| Crystal | Case | Method | Remark | Result |
|---|---|---|---|---|
| gaseous Rh(SiH3)(CO)2⁺ | doublet, cation of: dicarbonyl(silyl)rhodium | ωB97X-D3(BJ) | - | charge on the Rh atom from Hirshfeld population analysis (HPA) 0.45 e; Hirshfeld charge on SiH3 0.20 e; Hirshfeld group charge per coordinated carbonyl 0.18 e; Rh Hirshfeld spin population 0.96; Hirshfeld spin population of the silyl group 0.01; spin population of each coordinated CO from Hirshfeld analysis 0.01 |
| gaseous RhH3 | name: rhodium trihydride | ωB97X-D3(BJ) | - | charge on the Rh atom from Hirshfeld population analysis (HPA) 0.22 e; Hirshfeld charge per H atom -0.07 e |
| gaseous RhH(PF3)3 | name: hydridotris(trifluorophosphine)rhodium | ωB97X-D3(BJ) | - | charge on the Rh atom from Hirshfeld population analysis (HPA) -0.06 e; charge on the H atom from Hirshfeld population analysis (HPA) -0.08 e; least positive Hirshfeld charge on one trifluorophosphine ligand 0.02 e; most positive Hirshfeld charge on one trifluorophosphine ligand 0.06 e |
| gaseous Rh(acac)(CO)⁻ | doublet, anion of: (acetylacetonato)(carbonyl)rhodium | ωB97X-D3(BJ) | - | charge on the Rh atom from Hirshfeld population analysis (HPA) -0.02 e; q_Hirshfeld(acac) -0.60 e; net Hirshfeld charge on coordinated CO -0.38 e; Rh Hirshfeld spin population 0.91; Hirshfeld spin population on the acetylacetonato ligand 0.06; Hirshfeld fragment spin population ρ_spin of the carbonyl ligand 0.02 |
| gaseous RhH(PF3)3⁻ | doublet, anion of: hydridotris(trifluorophosphine)rhodium | ωB97X-D3(BJ) | - | charge on the Rh atom from Hirshfeld population analysis (HPA) -0.12 e; charge on the H atom from Hirshfeld population analysis (HPA) -0.10 e; Hirshfeld charge on each trifluorophosphine ligand -0.26 e; Rh Hirshfeld spin population 0.52; H Hirshfeld spin population 0.09; Hirshfeld spin population on each trifluorophosphine ligand 0.13 |
| gaseous Rh(OH)⁻ | doublet, anion of: hydroxorhodium | ωB97X-D3(BJ) | a ground state's spin is unsure | charge on the Rh atom from Hirshfeld population analysis (HPA) -0.53 e; charge on the hydroxy group from Hirshfeld population analysis -0.47 e; Rh Hirshfeld spin population 0.98; Hirshfeld ρs(OH ligand) 0.02 |
| gaseous RhH(PF3)4⁻ | doublet, anion of: hydridotetrakis(trifluorophosphine)rhodium | ωB97X-D3(BJ) | - | charge on the Rh atom from Hirshfeld population analysis (HPA) -0.08 e; charge on the H atom from Hirshfeld population analysis (HPA) -0.11 e; least positive Hirshfeld charge on one trifluorophosphine ligand -0.28 e; most positive Hirshfeld charge on one trifluorophosphine ligand -0.17 e; Rh Hirshfeld spin population 0.32; H Hirshfeld spin population 0.08 |